Computed values

crystal, symmetry, system, theory, remark, median energy of the optical transitions [eV]
SrCa4MgO6, C2/m, -, PBEsol, -, 8.743
SnPb3SSe3, I4mm, -, r2SCAN, -, 2.601
copper zinc silicon selenide (Cu2ZnSiSe4), Pmn21, -, mBJ, -, 5.616
TiSn3SSe7, Pm, "-2.4% biaxial strain in the (001) plane, other dimensions held", MGGAC, doubtful: so small a gap may close between the k-points, 4.361
magnesium metaphosphate (MgP2O6), C2/m, -, PBEsol, -, 11.80
Mg2AlBiO6, R3, -, PBEsol, -, 6.847
La2PbI2, R-3m, +1% biaxial strain in the (001) plane, HLE17, -, 1.220
CaTiPb2O6, F-43m, -, mBJ, -, 6.433